| formula | system | theory | remark | result |
|---|---|---|---|---|
| reaction Al(iPr-amd)(CH3)2* → Al(iPr-amd)(CH3)* + CH3* on Al/Co-terminated CoAl(110) | iPr-amd: N,N'-diisopropylacetamidinate | rev-vdW-DF2 | - | r(Al···C) of the scissile bond in the transition structure 2.45 Å; magnitude of the imaginary vibrational wavenumber at the saddle point, slab kept rigid 14 cm⁻¹; q_Bader(ads) at the TS -0.12 e; ZPVE correction to the forward barrier height -0.01 eV |
| reaction Al(CH3)3* → Al(CH3)2* + CH3* on Al/Ni-terminated NiAl(110) precovered with 7.5 Cl per nm² | A = 0.94 nm² | rev-vdW-DF2 | - | r(Al···C) of the scissile bond in the transition structure 2.60 Å; magnitude of the imaginary vibrational wavenumber at the saddle point, slab kept rigid 63 cm⁻¹; q_Bader(ads) at the TS 0.44 e; ZPVE correction to the forward barrier height 0.04 eV |
| reaction AlH(Cp)* → AlH* + (Cp)* on Al-terminated γ-TiAl(110) | - | rev-vdW-DF2 | - | r(Al···C) of the scissile bond in the transition structure 2.42 Å; magnitude of the imaginary vibrational wavenumber at the saddle point, slab kept rigid 46 cm⁻¹; q_Bader(ads) at the TS -0.57 e; ZPVE correction to the forward barrier height -0.03 eV |
| the reaction Al(CH3CH(CH2)CH3)(Me-amd)* → Al(Me-amd)* + CH3CH(CH2)CH3* on Al-terminated RuAl(100) | Me-amd: N,N'-dimethylacetamidinate | rev-vdW-DF2 | the barrier may be far too high, as the path may not begin at the reactant's lowest pose | r(Al···C) of the scissile bond in the transition structure 3.65 Å; magnitude of the imaginary vibrational wavenumber at the saddle point, slab kept rigid 163 cm⁻¹; q_Bader(ads) at the TS -1.19 e; ZPVE correction to the forward barrier height -0.06 eV |
| Al(CH3)Cl2* fragmentation step giving AlCl2* + CH3* on an Mo(321) slab | - | rev-vdW-DF2 | - | r(Al···C) of the scissile bond in the transition structure 2.92 Å; magnitude of the imaginary vibrational wavenumber at the saddle point, slab kept rigid 140 cm⁻¹; q_Bader(ads) at the TS -0.62 e; ZPVE correction to the forward barrier height -0.04 eV |
| the reaction Al(CH3)Br* → AlBr* + CH3* on Al-terminated Al3Ta(110) | - | rev-vdW-DF2 | the saddle has no imaginary mode on a rigid slab | r(Al···C) of the scissile bond in the transition structure 4.12 Å; q_Bader(ads) at the TS -0.98 e; ZPVE correction to the forward barrier height -0.01 eV |
| dissociation of adsorbed Al(C2H5)I into adsorbed AlI and C2H5 on the Al-terminated Al3Ti(110) surface | - | rev-vdW-DF2 | - | r(Al···C) of the scissile bond in the transition structure 2.59 Å; magnitude of the imaginary vibrational wavenumber at the saddle point, slab kept rigid 47 cm⁻¹; q_Bader(ads) at the TS -0.88 e; ZPVE correction to the forward barrier height -0.02 eV |
| the reaction Al(CH3)2BrCl* + ScBr2* → Al(CH3)BrCl* + Sc(CH3)Br2* on Al/Sc-terminated Al3Sc(111) | - | rev-vdW-DF2 | the saddle is only one stage's, and another may be higher; DFT didn't follow the whole path | r(Al···C) of the scissile bond in the transition structure 3.59 Å; TS C···Sc distance (bond formation) 2.19 Å; magnitude of the imaginary vibrational wavenumber at the saddle point, slab kept rigid 71 cm⁻¹; q_Bader(ads) at the TS -0.43 e; ZPVE correction to the forward barrier height -0.04 eV |